Calculated properties

At the HISS level, Sb on Si's site next to interstitial C in diamond cubic Si [Fd-3m] (net spin 1 μB at charge 0 and 0 μB at charge -1) (remark: such values missed their lab check) shows an emission width at 0 K (hole capture at charge -1) of 0.12 eV.

According to DD-r2SCAN, the V_{N}–Fe_{Ga} complex in Ga1 N1 (net spin 4 μB at charge 0 and 3 μB at charge -1) (remark: such values missed their lab check) has an emission width at 0 K (hole capture at charge -1) of 0.41 eV.

At the DD-r2SCAN level, the H_{i}–Ga_{Al} complex in α-Al2O3 (net spin 1 μB at charge -2 and 0 μB at charge -3, in a metastable form at charge -2) (remark: it has rearranged away from the named sites; the pair isn't bound at some charges; such values missed their lab check) shows an emission width at 0 K (hole capture at charge -3) of 0.84 eV.

At the r2SCAN meta-GGA level, Co_{Ga} in beta-Ga2O3 [C2/m, #12] (on the Ga site with 6 O neighbours at a mean 2.00 Å, net spin 2 μB at charge 0 and 3 μB at charge -1, in a metastable form at charge 0) (remark: a lower electronic state was found; the host also self-traps holes; such values missed their lab check) shows an emission width at 0 K (hole capture at charge -1) of 0.51 eV.

At the HSE06 hybrid DFT level, Ru on In's site in bixbyite In2O3 [Ia-3] (on the In site with 6 O neighbours at a mean 2.18 Å, net spin 3 μB at charge +2 and 2 μB at charge +1) (remark: the host also self-traps holes; such values missed their lab check) shows an emission width at 0 K (hole capture at charge +1) of 0.45 eV.

At the DD-r2SCAN level, Mn_{Si} in 3C-SiC [F-43m, #216] (net spin 2 μB at charge +1 and 3 μB at charge 0) (remark: such values missed their lab check) shows an emission width at 0 K (electron capture at charge +1) of 0.36 eV and an emission width at 0 K (hole capture at charge 0) of 0.36 eV.

At the DD-r2SCAN level, Sb_{Hf} in ordered Hf0.5Zr0.5O2 [Pc, #7] (net spin 1 μB at charge 0 and 0 μB at charge -1) (remark: one charge is never the lowest (negative U); such values missed their lab check) shows an emission width at 0 K (electron capture at charge 0) of 0.59 eV.

At the r2SCAN meta-GGA level, Ti on Al's site next to interstitial H in wurtzite AlN [P63mc] (net spin 1 μB at charge +1 and 0 μB at charge 0, in a metastable form at charge +1) (remark: one charge is never the lowest (negative U); such values missed their lab check) shows an emission width at 0 K (electron capture at charge +1) of 0.72 eV.

According to HSE06 hybrid DFT, Os on Ge's site in rutile GeO2 [P42/mnm] (net spin 0 μB at charge +2 and 1 μB at charge +1) (remark: such values missed their lab check) has an emission width at 0 K (electron capture at charge +2) of 0.58 eV.

According to r2SCAN meta-GGA, As_{O} in monoclinic ZrO2 [P21/c, #14] (on the O site with 3 Zr neighbours at a mean 2.09 Å, net spin 0 μB at charge +1 and 1 μB at charge 0, in a metastable form at charge +1) (remark: it has rearranged away from the named sites; a lower electronic state was found; one charge is never the lowest (negative U); the host also self-traps holes; such values missed their lab check) has an emission width at 0 K (hole capture at charge 0) of 0.44 eV.

At the DD-r2SCAN level, the V_{C}–Al_{C} complex in cubic C [Fd-3m, #227] (net spin 1 μB at charge 0 and 2 μB at charge -1) (remark: such values missed their lab check) shows an emission width at 0 K (electron capture at charge 0) of 0.13 eV and an emission width at 0 K (hole capture at charge -1) of 0.21 eV.

At the HSE06 hybrid DFT level, Cu_{Hf} in zircon-type HfSiO4 (net spin 1 μB at charge -2 and 0 μB at charge -3) (remark: such values missed their lab check) shows an emission width at 0 K (electron capture at charge -2) of 0.54 eV and an emission width at 0 K (hole capture at charge -3) of 0.55 eV.

According to HSE06 hybrid DFT, the P_{Si}–P_{Si} complex in beta-Si3N4 (net spin 0 μB at charge +2 and 1 μB at charge +1) (remark: one charge is never the lowest (negative U); the pair isn't bound at some charges; such values missed their lab check) has an emission width at 0 K (electron capture at charge +2) of 0.43 eV and an emission width at 0 K (hole capture at charge +1) of 0.77 eV.

At the DD-r2SCAN level, N_{O} in polar orthorhombic HfO2 [Pca21, #29] (on the O site with 4 Hf neighbours at a mean 2.18 Å, net spin 0 μB at charge +5 and 1 μB at charge +4, in a metastable form at charge +4) (remark: it has rearranged away from the named sites; one charge is never the lowest (negative U); an unsure charge correction; a lower structure may be missing; such values missed their lab check) shows an emission width at 0 K (hole capture at charge +4) of 0.48 eV.

According to DD-r2SCAN, N_{B} in c-BN (net spin 1 μB at charge -1 and 0 μB at charge -2, in a metastable form at charge -1) (remark: such values missed their lab check) has an emission width at 0 K (hole capture at charge -2) of 0.59 eV.

At the HSE06 hybrid DFT level, Mo_{i} in As1 Ga1 (net spin 2 μB at charge +2 and 1 μB at charge +1) (remark: such values missed their lab check) shows an emission width at 0 K (electron capture at charge +2) of 0.11 eV and an emission width at 0 K (hole capture at charge +1) of 0.12 eV.